{"formula": "AgAlS4Sn", "sg": "C2", "case": "lattice parameters set to AgAlGeS4 values", "xc": "HSE06", "calculated smallest direct gap [eV]": 2.146}
{"formula": "F6MnNa2", "sg": "P-31m", "case": "alternating spin-up and spin-down (0001) planes", "xc": "r2SCAN+rVV10", "largest spin moment on one atom [μB]": 2.570, "energy relative to the ferromagnetic start [meV per Mn atom]": -0.38}